First-principles data

[DFT-HSE06] Rb3V2Br9 in P63/mmc: computed smallest direct band-gap energy E_g,dir = 2.36 eV
[DFT-r2SCAN] Nb5Sn in Cmmm, No. 65 (remark: metallic, and in good metals electrons carry most of the heat): Wiedemann–Franz electronic thermal conductivity at 300 K = 14 W/mK, Pugh's ratio B/G = 3.12, longitudinal acoustic velocity = 5.27 km/s, S-wave velocity V_S = 2.50 km/s, average sound velocity = 2.81 km/s, Debye temperature = 316 K, theoretical minimum κ_L = 0.82 W/mK
[DFT-r2SCAN] barium zirconium borate (BaZr(BO3)2) in R-3c, No. 167: Zr quadrupolar coupling constant C_Q (absolute value) = 3.04 MHz, highest Zr NQR frequency = 0.911 MHz, electric field gradient (EFG) V_zz at boron nuclei = 2.71 ×10²¹ V/m², η_Q(B) = 0.00, B quadrupolar coupling constant C_Q (absolute value) = 2.66 MHz, highest B NQR frequency = 1.33 MHz
[DFT-r2SCAN] Sr2Au4ZnSn3 in P-4m2, No. 115: interband contribution to ε_2 at 0.5 eV = 48, interband contribution to ε_2 at 0.75 eV = 32, interband contribution to ε_2 at 1 eV = 25, interband contribution to ε_2 at 1.25 eV = 21, interband contribution to ε_2 at 1.5 eV = 20, interband contribution to ε_2 at 2 eV = 19